We ran BSE on r²SCAN on Rb3YF6 (Fm-3m) and found that its X-ray linear dichroism (XLD) at the fluorine K edge is 0.00 Mb and its redshift of the first fluorine K-edge peak from the conduction band onset by the Bethe-Salpeter equation is 1.5 eV. When SmSF (P4/nmm) is calculated with BSE on r²SCAN, the X-ray linear dichroism (XLD) at the fluorine K edge is 1.01 Mb and the redshift of the first fluorine K-edge peak from the conduction band onset by the Bethe-Salpeter equation is -2.0 eV. When La(CN2)F (Cmcm) is calculated with BSE on r²SCAN, the X-ray linear dichroism (XLD) at the fluorine K edge is 0.92 Mb and the redshift of the first fluorine K-edge peak from the conduction band onset by the Bethe-Salpeter equation is 0.5 eV. We ran BSE on r²SCAN on Cs3Cd2F7 (I4/mmm) and found that its X-ray linear dichroism (XLD) at the fluorine K edge is 1.84 Mb and its redshift of the first fluorine K-edge peak from the conduction band onset by the Bethe-Salpeter equation is 0.9 eV. We ran BSE on r²SCAN on BaSnF6 (R-3) and found that its X-ray linear dichroism (XLD) at the fluorine K edge is 0.70 Mb and its redshift of the first fluorine K-edge peak from the conduction band onset by the Bethe-Salpeter equation is 3.1 eV. When Cs3YF6 (I4/mmm) is calculated with BSE on r²SCAN, the X-ray linear dichroism (XLD) at the fluorine K edge is 0.68 Mb and the redshift of the first fluorine K-edge peak from the conduction band onset by the Bethe-Salpeter equation is 1.3 eV. We ran BSE on r²SCAN on KSn(SO4)F (P-1) and found that its X-ray linear dichroism (XLD) at the fluorine K edge is 2.97 Mb and its redshift of the first fluorine K-edge peak from the conduction band onset by the Bethe-Salpeter equation is 1.6 eV. We ran BSE on r²SCAN on LiAsF6 (R-3) and found that its X-ray linear dichroism (XLD) at the fluorine K edge is 0.10 Mb and its redshift of the first fluorine K-edge peak from the conduction band onset by the Bethe-Salpeter equation is 4.7 eV.